[r2SCAN+rVV10] C4H14F4N2Si (space group P21/c): EFG V_zz (N) = -4.27 ×10²¹ V/m², (V_xx − V_yy)/V_zz at the N site = 0.54, N quadrupolar coupling magnitude = 2.11 MHz, highest pure quadrupole resonance frequency of nitrogen = 1.87 MHz, EFG V_zz (Si) = 0.141 ×10²¹ V/m², (V_xx − V_yy)/V_zz at the Si site = 0.75